Q: What does r2SCAN give for a (10-14)-oriented surface of Pt3AgSn6 (No. 164)?
A: The surface energy γ is 0.5 J/m^2.

Task: estimate the r2SCAN result for a (331)-oriented surface of Nd2Mn2O7 (No. 227) (remark: may be polar).
Answer: surface energy γ 1.2 J/m^2

Q: What does r2SCAN+rVV10 give for a (101)-oriented surface of aluminum antimonate (No. 18)?
A: The surface energy γ is 1.8 J/m^2.

Task: estimate the r2SCAN result for a (011)-oriented surface of bismuth niobate (No. 15).
Answer: surface energy γ 0.6 J/m^2

Q: What does r2SCAN+rVV10 give for a (100)-oriented surface of Pb2PdSn3O12 (No. 65)?
A: The surface energy γ is 1.4 J/m^2.

Task: estimate the r2SCAN+rVV10 result for the (11-20) surface of Ga2SeS (P63mc).
Answer: surface energy γ 0.9 J/m^2

Q: What does r2SCAN give for a (001)-oriented surface of RbBa2AgHg2Se2S2F2 (No. 12)?
A: The surface energy γ is 0.3 J/m^2.

Task: estimate the r2SCAN result for a (10-10)-oriented surface of tricopper arsenide (No. 194).
Answer: surface energy γ 0.7 J/m^2

Task: estimate the r2SCAN result for a (0001)-oriented surface of Co7Ni2 (No. 162).
Answer: surface energy γ 2.2 J/m^2

Task: estimate the r2SCAN+rVV10 result for a (11-20)-oriented surface of Er2CoSbI2 (No. 156) (no spin).
Answer: surface energy γ 0.9 J/m^2

Task: estimate the r2SCAN+rVV10 result for a (100)-oriented surface of SnGe9 (No. 13) (remark: may be polar).
Answer: surface energy γ 1.2 J/m^2

Q: What does r2SCAN give for a (112)-oriented surface of ZrMnAl (No. 63)?
A: The surface energy γ is 2.0 J/m^2.

Q: What does r2SCAN give for a (013)-oriented surface of Tl2WO6 (No. 13)?
A: The surface energy γ is 0.5 J/m^2.

Q: What does r2SCAN+rVV10 give for a (001)-oriented surface of Ba4MnRh4Cu (No. 10)?
A: The surface energy γ is 0.3 J/m^2.

Task: estimate the r2SCAN+rVV10 result for the (401) surface of SeO2 (P42/mbc) (remark: perhaps lowered by a distortion).
Answer: surface energy γ 0.5 J/m^2

Task: estimate the r2SCAN result for a (100)-oriented surface of SrLa2Y2Al2SiO12 (No. 142) (remark: may be polar).
Answer: surface energy γ 1.5 J/m^2

Q: What does r2SCAN+rVV10 give for the (201) surface of Sb2TeSe2 (Pnma)?
A: The surface energy γ is 0.3 J/m^2.

Q: What does r2SCAN give for a (201)-oriented surface of ScPtGe (No. 62)?
A: The surface energy γ is 1.5 J/m^2.

Task: estimate the r2SCAN+rVV10 result for a (223)-oriented surface of Na4CuSc2In3ZrS12 (No. 12).
Answer: surface energy γ 0.5 J/m^2

Q: What does r2SCAN give for a (100)-oriented surface of AgCu2O4 (No. 4)?
A: The surface energy γ is 1.0 J/m^2.

Q: What does r2SCAN give for a (001)-oriented surface of ZrTiSi (No. 139)?
A: The surface energy γ is 1.8 J/m^2.

Task: estimate the r2SCAN result for a (0001)-oriented surface of KPt2Sn (No. 194).
Answer: surface energy γ 0.4 J/m^2

Q: What does r2SCAN+rVV10 give for a (11-22)-oriented surface of Ba2O (No. 164) (remark: perhaps lowered by a distortion)?
A: The surface energy γ is 0.3 J/m^2.

Q: What does r2SCAN+rVV10 give for a (11-20)-oriented surface of TlBi2 (No. 191)?
A: The surface energy γ is 0.4 J/m^2.

Task: estimate the PBEsol result for a (100)-oriented surface of LaCo2P4 (No. 139) (no spin).
Answer: surface energy γ 1.2 J/m^2

Q: What does r2SCAN give for the (110) surface of TiMo (Pm-3m)?
A: The surface energy γ is 2.2 J/m^2.

Task: estimate the r2SCAN result for a (110)-oriented surface of Cu3Al (No. 139).
Answer: surface energy γ 1.7 J/m^2

Q: What does r2SCAN give for a (311)-oriented surface of Y2MnIr5B2 (No. 127)?
A: The surface energy γ is 2.0 J/m^2.

Task: estimate the PBEsol result for a (100)-oriented surface of A15 V3Sb (No. 223).
Answer: surface energy γ 2.3 J/m^2

Task: estimate the r2SCAN+rVV10 result for a (01-12)-oriented surface of Ti2Ga3N (No. 164).
Answer: surface energy γ 1.3 J/m^2

Task: estimate the r2SCAN result for the (001) surface of TaWSi4 (P4/mmm).
Answer: surface energy γ 2.4 J/m^2

Task: estimate the r2SCAN result for a (013)-oriented surface of Sc2TeS2 (No. 70).
Answer: surface energy γ 0.4 J/m^2